Ti6RuSb2 (P-62m) was studied in r2SCAN, where its PDOS(E_F) of titanium 3d orbitals per eV per atom of Ti equals 0.99, its PDOS(E_F) of ruthenium 4d orbitals per eV per atom of Ru equals 0.54, its PDOS(E_F) of antimony 5s orbitals per eV per atom of Sb equals 0.005 and its PDOS(E_F) of antimony 5p orbitals per eV per atom of Sb equals 0.062.
PtAu3 (C2/m) was studied in r2SCAN, where its PDOS(E_F) of platinum 5d orbitals per eV per atom of Pt equals 0.51 and its PDOS(E_F) of gold 5d orbitals per eV per atom of Au equals 0.12.
Y5ScIn4 (P4/mmm) was studied in r2SCAN, where its PDOS(E_F) of yttrium 4d orbitals per eV per atom of Y equals 0.60, its PDOS(E_F) of scandium 3d orbitals per eV per atom of Sc equals 0.72, its PDOS(E_F) of indium 5s orbitals per eV per atom of In equals 0.030 and its PDOS(E_F) of indium 5p orbitals per eV per atom of In equals 0.20.
Sc5NCl8 (C2/m) was studied in r2SCAN, where its PDOS(E_F) of scandium 3d orbitals per eV per atom of Sc equals 0.69, its PDOS(E_F) of nitrogen 2p orbitals per eV per atom of N equals 0.033 and its PDOS(E_F) of chlorine 3p orbitals per eV per atom of Cl equals 0.032.
ScIrSi (Pnma) was studied in r2SCAN, where its PDOS(E_F) of scandium 3d orbitals per eV per atom of Sc equals 0.36, its PDOS(E_F) of iridium 5d orbitals per eV per atom of Ir equals 0.19 and its PDOS(E_F) of silicon 3p orbitals per eV per atom of Si equals 0.14.
Within r2SCAN, PdPtAg2 (P63/mmc) is found to have a PDOS(E_F) of palladium 4d orbitals per eV per atom of Pd of 0.70, a PDOS(E_F) of platinum 5d orbitals per eV per atom of Pt of 0.54 and a PDOS(E_F) of silver 4d orbitals per eV per atom of Ag of 0.036.
TmNi2Al3 (P6/mmm) was studied in r2SCAN, where its PDOS(E_F) of thulium 5d orbitals per eV per atom of Tm equals 0.54, its PDOS(E_F) of nickel 3d orbitals per eV per atom of Ni equals 0.30 and its PDOS(E_F) of aluminum 3p orbitals per eV per atom of Al equals 0.21.
Within r2SCAN, Mg2Pd4InSb (R-3m) is found to have a PDOS(E_F) of palladium 4d orbitals per eV per atom of Pd of 0.21, a PDOS(E_F) of indium 5s orbitals per eV per atom of In of 0.087, a PDOS(E_F) of indium 5p orbitals per eV per atom of In of 0.61, a PDOS(E_F) of antimony 5s orbitals per eV per atom of Sb of 0.11 and a PDOS(E_F) of antimony 5p orbitals per eV per atom of Sb of 0.40.
Within r2SCAN, Ni9GaSi2 (P4/mmm) is found to have a PDOS(E_F) of nickel 3d orbitals per eV per atom of Ni of 0.77, a PDOS(E_F) of gallium 4s orbitals per eV per atom of Ga of 0.038, a PDOS(E_F) of gallium 4p orbitals per eV per atom of Ga of 0.049 and a PDOS(E_F) of silicon 3p orbitals per eV per atom of Si of 0.063.
Ta2CoB2 (P4/mbm) was studied in r2SCAN, where its PDOS(E_F) of tantalum 5d orbitals per eV per atom of Ta equals 0.45, its PDOS(E_F) of cobalt 3d orbitals per eV per atom of Co equals 0.43 and its PDOS(E_F) of boron 2p orbitals per eV per atom of B equals 0.088.
Within r2SCAN, SrYMgIn (F-43m) is found to have a PDOS(E_F) of strontium 4d orbitals per eV per atom of Sr of 0.76, a PDOS(E_F) of yttrium 4d orbitals per eV per atom of Y of 0.95, a PDOS(E_F) of indium 5s orbitals per eV per atom of In of 0.025 and a PDOS(E_F) of indium 5p orbitals per eV per atom of In of 0.11.
Pd7Al2Si2 (Imm2) was studied in r2SCAN, where its PDOS(E_F) of palladium 4d orbitals per eV per atom of Pd equals 0.13, its PDOS(E_F) of aluminum 3p orbitals per eV per atom of Al equals 0.26 and its PDOS(E_F) of silicon 3p orbitals per eV per atom of Si equals 0.28.
Within r2SCAN, Co2NiAl3 (P4/mmm) is found to have a PDOS(E_F) of cobalt 3d orbitals per eV per atom of Co of 0.39, a PDOS(E_F) of nickel 3d orbitals per eV per atom of Ni of 0.41 and a PDOS(E_F) of aluminum 3p orbitals per eV per atom of Al of 0.15.
Within r2SCAN, Zr3NiRu2Ga3 (P-62m) is found to have a PDOS(E_F) of zirconium 4d orbitals per eV per atom of Zr of 0.65, a PDOS(E_F) of nickel 3d orbitals per eV per atom of Ni of 0.55, a PDOS(E_F) of ruthenium 4d orbitals per eV per atom of Ru of 0.61, a PDOS(E_F) of gallium 4s orbitals per eV per atom of Ga of 0.021 and a PDOS(E_F) of gallium 4p orbitals per eV per atom of Ga of 0.51.
Within r2SCAN, InGa (Pmmm) is found to have a PDOS(E_F) of indium 5s orbitals per eV per atom of In of 0.13, a PDOS(E_F) of indium 5p orbitals per eV per atom of In of 0.24, a PDOS(E_F) of gallium 4s orbitals per eV per atom of Ga of 0.12 and a PDOS(E_F) of gallium 4p orbitals per eV per atom of Ga of 0.28.
Within r2SCAN, CaTa3S6 (P63/mcm) is found to have a PDOS(E_F) of calcium 3d orbitals per eV per atom of Ca of 0.11, a PDOS(E_F) of tantalum 5d orbitals per eV per atom of Ta of 0.84 and a PDOS(E_F) of sulfur 3p orbitals per eV per atom of S of 0.085.
Within r2SCAN, BaMnAgAs2 (I-4m2) is found to have a PDOS(E_F) of barium 5d orbitals per eV per atom of Ba of 0.17, a PDOS(E_F) of manganese 3d orbitals per eV per atom of Mn of 0.12, a PDOS(E_F) of silver 4d orbitals per eV per atom of Ag of 0.082, a PDOS(E_F) of arsenic 4s orbitals per eV per atom of As of 0.010 and a PDOS(E_F) of arsenic 4p orbitals per eV per atom of As of 0.40.
TiPd6Au2 (C2/m) was studied in r2SCAN, where its PDOS(E_F) of titanium 3d orbitals per eV per atom of Ti equals 0.75, its PDOS(E_F) of palladium 4d orbitals per eV per atom of Pd equals 0.33 and its PDOS(E_F) of gold 5d orbitals per eV per atom of Au equals 0.089.
Within r2SCAN, MgIn4Ga (C2/m) is found to have a PDOS(E_F) of indium 5s orbitals per eV per atom of In of 0.13, a PDOS(E_F) of indium 5p orbitals per eV per atom of In of 0.29, a PDOS(E_F) of gallium 4s orbitals per eV per atom of Ga of 0.11 and a PDOS(E_F) of gallium 4p orbitals per eV per atom of Ga of 0.32.
Within r2SCAN, CoPd5As (P4/mmm) is found to have a PDOS(E_F) of cobalt 3d orbitals per eV per atom of Co of 0.31, a PDOS(E_F) of palladium 4d orbitals per eV per atom of Pd of 0.18, a PDOS(E_F) of arsenic 4s orbitals per eV per atom of As of 0.057 and a PDOS(E_F) of arsenic 4p orbitals per eV per atom of As of 0.32.
BaRh2As2 (C2/c) was studied in r2SCAN, where its PDOS(E_F) of barium 5d orbitals per eV per atom of Ba equals 0.29, its PDOS(E_F) of rhodium 4d orbitals per eV per atom of Rh equals 0.52, its PDOS(E_F) of arsenic 4s orbitals per eV per atom of As equals 0.042 and its PDOS(E_F) of arsenic 4p orbitals per eV per atom of As equals 0.30.
La4Ir2Au (Pnma) was studied in r2SCAN, where its PDOS(E_F) of lanthanum 5d orbitals per eV per atom of La equals 0.67, its PDOS(E_F) of lanthanum 4f orbitals per eV per atom of La equals 0.072, its PDOS(E_F) of iridium 5d orbitals per eV per atom of Ir equals 0.11 and its PDOS(E_F) of gold 5d orbitals per eV per atom of Au equals 0.034.
Sc6BiSb5 (C2/m) was studied in r2SCAN+rVV10, where its PDOS(E_F) of scandium 3d orbitals per eV per atom of Sc equals 0.20, its PDOS(E_F) of bismuth 6s orbitals per eV per atom of Bi equals 0.00, its PDOS(E_F) of bismuth 6p orbitals per eV per atom of Bi equals 0.094, its PDOS(E_F) of antimony 5s orbitals per eV per atom of Sb equals 0.001 and its PDOS(E_F) of antimony 5p orbitals per eV per atom of Sb equals 0.077.
Mn2Pt9In (P4/mmm) was studied in r2SCAN, where its PDOS(E_F) of manganese 3d orbitals per eV per atom of Mn equals 0.26, its PDOS(E_F) of platinum 5d orbitals per eV per atom of Pt equals 0.84, its PDOS(E_F) of indium 5s orbitals per eV per atom of In equals 0.12 and its PDOS(E_F) of indium 5p orbitals per eV per atom of In equals 0.11.
Within r2SCAN, MgZrP (P4/nmm) is found to have a PDOS(E_F) of zirconium 4d orbitals per eV per atom of Zr of 0.44 and a PDOS(E_F) of phosphorus 3p orbitals per eV per atom of P of 0.019.
Ba2Mg5In3 (Ibam) was studied in r2SCAN, where its PDOS(E_F) of barium 5d orbitals per eV per atom of Ba equals 0.84, its PDOS(E_F) of indium 5s orbitals per eV per atom of In equals 0.030 and its PDOS(E_F) of indium 5p orbitals per eV per atom of In equals 0.91.
LaRhIr (Imma) was studied in r2SCAN, where its PDOS(E_F) of lanthanum 5d orbitals per eV per atom of La equals 0.19, its PDOS(E_F) of lanthanum 4f orbitals per eV per atom of La equals 0.031, its PDOS(E_F) of rhodium 4d orbitals per eV per atom of Rh equals 0.37 and its PDOS(E_F) of iridium 5d orbitals per eV per atom of Ir equals 0.53.
CaNi2Ga5 (Immm) was studied in r2SCAN, where its PDOS(E_F) of calcium 3d orbitals per eV per atom of Ca equals 0.18, its PDOS(E_F) of nickel 3d orbitals per eV per atom of Ni equals 0.31, its PDOS(E_F) of gallium 4s orbitals per eV per atom of Ga equals 0.034 and its PDOS(E_F) of gallium 4p orbitals per eV per atom of Ga equals 0.20.
Sr2LaCu4O8 (Cmmm) was studied in r2SCAN, where its PDOS(E_F) of strontium 4d orbitals per eV per atom of Sr equals 0.010, its PDOS(E_F) of lanthanum 5d orbitals per eV per atom of La equals 0.007, its PDOS(E_F) of lanthanum 4f orbitals per eV per atom of La equals 0.006, its PDOS(E_F) of copper 3d orbitals per eV per atom of Cu equals 0.25 and its PDOS(E_F) of oxygen 2p orbitals per eV per atom of O equals 0.12.
(O2)Zn2F5 (Cmmm) was studied in r2SCAN, where its PDOS(E_F) of zinc 3d orbitals per eV per atom of Zn equals 0.22, its PDOS(E_F) of oxygen 2p orbitals per eV per atom of O equals 0.94 and its PDOS(E_F) of fluorine 2p orbitals per eV per atom of F equals 0.23.
Within r2SCAN, La5MgIn6 (Immm) is found to have a PDOS(E_F) of lanthanum 5d orbitals per eV per atom of La of 0.81, a PDOS(E_F) of lanthanum 4f orbitals per eV per atom of La of 0.095, a PDOS(E_F) of indium 5s orbitals per eV per atom of In of 0.038 and a PDOS(E_F) of indium 5p orbitals per eV per atom of In of 0.32.
Within r2SCAN, BaRu2P2 (I4/mmm) is found to have a PDOS(E_F) of barium 5d orbitals per eV per atom of Ba of 0.16, a PDOS(E_F) of ruthenium 4d orbitals per eV per atom of Ru of 0.44 and a PDOS(E_F) of phosphorus 3p orbitals per eV per atom of P of 0.20.